With HSE06, we obtain for HfRuSb (space group No. 216) (after r2SCAN structural relaxation) a resistivity–mean free path product, constant-λ approximation of 10.7 ×10⁻¹⁶ Ω m².
With r²SCAN+rVV10, we obtain for the reaction B-O + HF → B-F + H-O of one molecule with one B-O bond in borophosphosilicate glass with three B and two P to 14 Si (modelled as Si28B6P4O75) (lowest found in a search over such bonds) (remark: this method missed its lab check on reaction energies; the glass is a bond-switching model; the attacked bond doesn't fully break) a ΔE_rxn (vs. free molecule + empty glass, negative = favourable) of -1.16 eV.
With transition-state theory on rev-vdW-DF2//r²SCAN+rVV10, we obtain for the reaction O-H* + Mo(NMe2)4 → O-Mo(NMe2)3* + HNMe2 (Mo(NMe2)4 = tetrakis(dimethylamido)molybdenum) at a full inhibitor layer of bis(dimethylamino)dimethylsilane (bound by SiMe2(NMe2)2 + H* → SiC4H12N* + C2H7N; 1.8 per nm²), less one molecule per cell, on amorphous Al2O3 surface bearing 7.2 OH groups per nm² (cell footprint 1.11 nm², gas pressure set to 10 Pa) (remark: not checked against measurements; an unconfirmed saddle; its electronic state is in doubt; one patch of a glass that a learned potential made; the slab has a lower form; with estimated vibrations) an Arrhenius activation energy for reaction from the adsorbed state (250 °C) of 0.53 eV and a log10 of the first-order rate constant for reaction of the adsorbed species, in s⁻¹, at 250 °C of 8.0.
Calculations on Br loss from GaH2Br⁺ to give GaH2⁺ in the gas phase with ωB97M-V//ωB97X-D3(BJ) (remark: not checked against measurements) yield a reaction energy for dissociation at 0 K of 0.77 eV.
With HSE06 on r²SCAN geometries, we obtain for an In atom (neighbours O at 2.04, 2.08, 2.10, 2.18 and 2.19 Å; nearest metal Ga at 2.99 Å; 4.67 Å from the defect) at an O vacancy holding one H (charge 0; as H on metal; the missing O was bonded to 1 In and 2 Ga; nearest metals Ga at 1.8 Å, Ga at 2.0 Å, In at 2.1 Å, Ga at 3.6 Å and Ga at 3.6 Å) in indium gallium oxide (amorphous, 1 In per 5 Ga) (remark: a learned potential made the glass; it may ionize in a larger cell; this form is never the stable one in HSE06) an integrated s spin density within the atom's PAW sphere of 0.006 electrons, a p-electron spin moment of the atom within its PAW sphere of 0.000 electrons and a d-orbital spin population in the atom's PAW sphere of 0.000 electrons.
Calculations on a substrate-free HfO2 film 6 cation layers thick, cut parallel to the (110) plane of the tetragonal P42/nmc crystal (orientation given for a 3.6 × 3.6 × 5.2 Å bulk cell, each surface carrying 2 adsorbed HCl per 26 Å²) with PBEsol on r²SCAN+rVV10 geometries (remark: not checked against measurements; it may have no barrier to the lower form; only metastable) yield a surface energy σ (mean of both faces, relative to the crystal and free HCl at 0 K) of -0.01 J m-2 and a formation energy relative to monoclinic P21/c bulk and gas-phase HCl at 0 K of 133.4 meV per cation.
With B2GP-PLYP-D3(BJ)//ωB97X-D3(BJ), we obtain for the gas-phase dissociative ionization e⁻ + RhCp(thf) → Rh(thf) + Cp⁺ + 2 e⁻ (thf: tetrahydrofuran) (remark: not checked against measurements; a ground state's spin is unsure) a thermochemical threshold Eth(0 K) of 11.73 eV.
With HSE06, we obtain for a defect pair of F incorporated on the C sublattice and B incorporated on the C sublattice (F_{C}–B_{C}) in 4H-SiC (4H polytype, charge +1, spin 1/2, on the quasi-cubic site of C and the quasi-cubic site of C, about C1 symmetry, nucleus: Si with 4 C at 1.87 to 1.89 Å, 2.91 Å from the atom with the most spin) (remark: this charge is never the stable one; the isotropic part lacks core polarization) a smallest-magnitude principal value of the ²⁹Si hyperfine tensor of -29.3 MHz, an intermediate-magnitude principal value of the ²⁹Si hyperfine tensor of -30.3 MHz and a silicon-29 hyperfine interaction along the principal axis of strongest coupling of -35.4 MHz.
Calculations on S substituting for Al at the Σ3 (111)[1-10] symmetric tilt grain boundary in CsCl-type RhAl (one solute atom per 0.61 nm²) with r²SCAN (remark: not checked against measurements) yield an impurity segregation energy at the most favourable site with respect to a substitutional lattice site in bulk RhAl (negative = exothermic) of -2.14 eV.
Calculations on α-cristobalite SiO2(101) (4.9 single silanols per nm²) with adsorbed NH (non-dissociative adsorption, θ = 0.61 nm⁻²) with HSE06-D3//r²SCAN+rVV10 (remark: the same calculation in r2SCAN+rVV10 missed its lab check; at best metastable, as a reacted form is lower in r2SCAN+rVV10) yield an E_ads (negative for stable adsorption) of -0.36 eV.
With HSE06 on r²SCAN+rVV10 geometries, we obtain for tetragonal ZrO2:Ce (P42/nmc, Ce at 6.25% of cations) (in-plane lattice fixed to the polar phase's (001) plane at -3% biaxial strain, most stable orientation of this phase, one Zr30Ce2O64 special quasirandom structure) (remark: the same calculation in r2SCAN+rVV10 missed its lab check) an energy relative to the polar orthorhombic Pca2_1 film of -17.1 meV per formula unit.
Calculations on Cu in an interstitial position (Cu_{i}) in zincblende SiGe (ordered alloy, charge state +1) with r²SCAN (remark: such values missed their lab check; one k-point can split like atoms by about 0.3 eV; the frozen core may make Si's shifts 10 to 20% too large) yield an initial-state Si 2p BE shift vs. the perfect crystal (avg. of 4 atoms, 2.5 Å from defect center) of 0.43 eV and an initial-state Si 2p BE shift vs. the perfect crystal (avg. of 5 atoms, 4.6 Å from defect center) of 0.25 eV.